Simulation summary

| compound | case | method | remark | energy relative to the polar Pca21 film [meV per formula unit] |
|---|---|---|---|---|
| monoclinic polymorph of HfO2 (space group P21/c) | polar-phase (011) in-plane lattice, ε_∥ = +1%, this phase in its lowest-energy epitaxial orientation | LDA | not checked against measurements | 77.1 |
| tetragonal (P42/nmc) Hf0.5Zr0.5O2 with Ti on 6.25% of the cation sites | clamped to the polar phase's (001) plane at 0% biaxial strain, in its own lowest orientation, one quasi-random Hf15Zr15Ti2O64 cell | GGA-PBEsol | the same calculation in r2SCAN+rVV10 missed its lab check | 40.1 |
| P42/nmc tetragonal modification of Hf0.5Zr0.5O2 | -1% biaxial strain relative to the polar phase's (111) plane, lowest-energy orientation for this phase, one Hf16Zr16O64 SQS cell | LDA | the same calculation in r2SCAN+rVV10 missed its lab check | 35.0 |